crystal; space group; case; theory; remark; result
AgAl7; R-3m, No. 166; neutral vacancy on the Al sublattice (site 2 of 4), silver-rich, 32 atoms/cell; DFT-r2SCAN; -; defect formation energy 0.9 eV
CMoN4Nb4; P3m1, No. 156; neutral vacancy on the Mo sublattice, 40-atom supercell; DFT-HSE06; -; DOS near EF (about ±0.4 eV) 0.217 states/eV per atom
kotulskite (PdTe); -; (10-10) surface, film thickness 10.8 Å; HSE03; -; workfunction 4.9 eV
GeO2; C2/m, No. 12; (110) surface, film thickness 11.3 Å; SCAN+rVV10; -; VBM depth below vacuum 7.5 eV
MnAl; Pm-3m; Bi substituting for Mn, 1 in 16; DFT-r2SCAN; doubtful; M_tot per cell 48.1 μ_B
ordered Zr0.5Ti0.5Te3; P-1, No. 2; -; DFT-r2SCAN; doubtful: it includes the strain energy of another functional's geometry; ΔHf -0.7 eV/atom
HfNbTa; P3m1, No. 156; Ti dopant on a Nb site, substituted fraction x = 1/9; DFT-PBEsol; -; DOS near EF (about ±0.4 eV) 1.259 states/eV per atom
F4Nb; I4/mmm, No. 139; 2D sheet, 2 ML; HSE06+D3(BJ); -; DOS near EF (about ±0.2 eV) 0.266 states/eV per atom
Ni9Ga3BC2; P-3m1; -; DFT-HSE06; -; DOS near EF (about ±0.4 eV) 0.328 states/eV per atom
AuKS3; C2/c, No. 15; (001) surface, film thickness 6.9 Å; r2SCAN+D3(BJ)-ATM; -; γ_surf 0.2 J/m2
Ge2Ru3Ta; -; (101)-cut slab, ~11 Å thick, indexed on the ordered crystal's axes, outermost Ru replaced by Ni; optB88-vdW; -; workfunction 5.0 eV
1T-HfS2; P-3m1; sheet, 1 layer; r2SCAN+D3(BJ); -; reciprocal of the direction-averaged inverse hole effective mass 0.268 mₑ
Au2Se4SiSr; I222, No. 23; (010) surface, film thickness 19.3 Å; DFT-HSE06; -; calculated band gap 2.0 eV
ScZr2P; Cmcm; (010) surface, 10.4 Å film; DFT-HSE06; doubtful: it includes the strain energy of another functional's geometry; γ_surf 1.6 J/m2
Al5Si; P31m; -; DFT-r2SCAN; -; DOS near EF (about ±0.4 eV) 0.399 states/eV per atom
Hf2Zr3Rh3; Immm; -; DFT-r2SCAN; doubtful: it includes the strain energy of another functional's geometry; ΔHf -0.6 eV/atom
ordered Sn0.1Si0.9; I-4, No. 82; Ga dopant on a Sn site, substituted fraction x = 1/4; DFT-HSE06; doubtful: it includes the strain energy of another functional's geometry; substitution energy 0.5 eV
Hf3Zr3PdSb2; P31m; -; DFT-PBEsol; -; DOS near EF (about ±0.4 eV) 0.667 states/eV per atom
As2Cu4Sr; P42/mnm, No. 136; Mg dopant on a Cu site, substituted fraction x = 1/16; DFT-PBEsol; -; substitution energy -0.5 eV
HfMoN3Zr; P63mc, No. 186; W dopant on a Mo site, substituted fraction x = 1/8; r2SCAN+SOC; -; DOS near EF (about ±0.4 eV) 0.446 states/eV per atom
F4Pd; Cmce, No. 64; 2D sheet, 1 monolayer; HSE06+D3(BJ); doubtful; EA 9.9 eV
Ge2Si5Sn5; P3m1, No. 156; -; DFT-HSE06; -; DOS near EF (about ±0.4 eV) 0.037 states/eV per atom
InPbRh3S2; R-3m, No. 166; neutral vacancy on the Pb sublattice, 28-atom supercell; MN15-L; -; DOS near EF (about ±0.4 eV) 0.404 states/eV per atom
Ba3In2O4S2; I4/mmm; -; r2SCAN+D3(BJ)-ATM; -; reciprocal of the direction-averaged inverse hole effective mass 0.611 mₑ